| formula | space group | theory | remark | formation energy referenced to the C2/m phases of GaS and AlS [meV per atom] |
|---|---|---|---|---|
| Ga2AlS3 | Cm | rev-vdW-DF2 | - | -11.27 |
| GaAl2S3 | C2/m | DFT-LDA | doubtful: it includes the strain energy of another functional's geometry | -6.656 |
| GaAl5S6 | Cm | PBEsol+D3(BJ) | doubtful: it includes the strain energy of another functional's geometry | 3.542 |